| Compound | Symmetry | System | Method | Remark | Result |
|---|---|---|---|---|---|
| Fr3K2AgSbP | R3m | - | PET-MAD-S 1.6 (machine-learned potential) | - | atomic volume 39.4 A^3/atom |
| ScTa5 | C2/m | - | DFT-r2SCAN | - | compression modulus 155 GPa |
| monoclinic ordered PbSe$_{0.6}$Te$_{0.4}$ | C2/m, No. 12 | at 1.5 gigapascals | B1WC | - | calculated E$_g$ (direct) 0.991 eV |
| tetragonal Nb-V-W compound Nb$_2$VW | P4/mmm, No. 123 | - | HSE12s | - | DOS near E$_F$ (about ±0.2 eV) 1.092 states/eV per atom; mean Fermi velocity ⟨v$_F$⟩ 5.357 10⁵ m/s; C11 287.2 GPa; C12 194.9 GPa; C13 181.2 GPa; C33 294.1 GPa |
| orthorhombic Co-Cu-Ti-Al compound CoCu$_3$Ti$_3$Al | C222, No. 21 | - | EAM (force field) | - | atomic volume 14.6 A^3/atom |
| tetragonal V-Cu-Fe compound V$_5$CuFe$_4$ | P4/mmm, No. 123 | - | vdW-DF | doubtful: it includes the strain energy of another functional's geometry | formation enthalpy 0.02 eV atom⁻¹ |
| hexagonal Rb-Pb-Bi compound RbPbBi | P6$_3$mc, No. 186 | +3% (11$\bar{2}$0) biaxial strain | DFT-HSE06 | - | cell length a 4.795 angstrom; c lattice constant 13.85 angstrom; D$_{calc}$ 6.195 g/cm3; average nearest-neighbour interatomic distance 3.307 angstrom; min. Bi–1NN distance 3.082 angstrom; longest Bi–neighbour distance in the first coordination sphere 3.130 angstrom |
| monoclinic S4 Se1 Sn8 Te3 | C2/m, No. 12 | uniaxial [001] strain of +2%, laterally clamped | DFT-PBEsol | - | E(ε) − E(0) 2.836 meV/atom; σ$_{uniaxial}$ (tensile > 0) 1.713 GPa |